| Crystal | Case | Theory | Remark | Activation energy of permeation (per atom, from He gas) [eV] | Activation energy of diffusion [eV] |
|---|---|---|---|---|---|
| additional He atom in a-WN | in one cell, at the highest saddle of the easiest endless path, with nearby atoms W 1.76, N 1.79, N 2.05 Å away, without zero-point energy | r2SCAN | not checked against measurements; for H in metallic glasses such barriers are mostly above the measured ones; a learned potential made the glass | 4.10 | 3.24 |